Calculated properties

With r2SCAN+rVV10, we obtain for the (10-1) face of triclinic KSb2Se4 in P-1 a surface energy of 0.2 J/m². Calculations on the (11-2) surface of Nb2NiAs in P21/m (no spin) with r2SCAN yield a surface energy of 1.8 J/m². With r2SCAN, we obtain for the (121) face of orthorhombic Hf-Cu-Ga compound Hf3Cu4Ga4 in Immm a surface energy of 1.7 J/m². With r2SCAN, we obtain for the (101) surface of CdGeAsP in I212121 a surface energy of 0.7 J/m². Calculations on the (01-12) face of rhombohedral Ti5Al2CN2 in R3m with r2SCAN yield a surface energy of 1.9 J/m². Calculations on the (11-22) surface of LaPt2B in P6222 with r2SCAN yield a surface energy of 1.4 J/m². With r2SCAN+rVV10, we obtain for the (001) face of tetragonal sodium zinc gallium telluride (NaZn2GaTe4) in I-42m a surface energy of 0.4 J/m². Calculations on the (11-1) face of monoclinic Ag4HgGe2S7 in Cc with r2SCAN yield a surface energy of 0.3 J/m². Calculations on the (11-21) face of hexagonal Sc-Hf compound ScHf3 in P63/mmc with r2SCAN yield a surface energy of 2.0 J/m². Calculations on the (102) surface of WMn2Ni9 in P4/mmm with r2SCAN yield a surface energy of 2.7 J/m². With r2SCAN, we obtain for the (10-13) surface of Y4InN3 in P63/mmc (remark: perhaps lowered by a distortion) a surface energy of 1.5 J/m². With r2SCAN+rVV10, we obtain for the (111) surface of CuRh2Se4 in Fd-3m a surface energy of 1.0 J/m². With r2SCAN, we obtain for the (310) face of cubic zirconium niobium nitride (ZrNb3N4) in Pm-3m (remark: perhaps lowered by a distortion) a surface energy of 1.7 J/m². Calculations on the (001) face of monoclinic lithium cadmium oxide (Li2Cd2O3) in C2/m with r2SCAN yield a surface energy of 0.6 J/m². With r2SCAN, we obtain for the (311) surface of ZnMn2Te4 in Fd-3m a surface energy of 0.4 J/m². With r2SCAN, we obtain for the (11-21) face of hexagonal nickel indium germanide (Ni3InGe2) in P6/mmm (no spin) a surface energy of 1.4 J/m².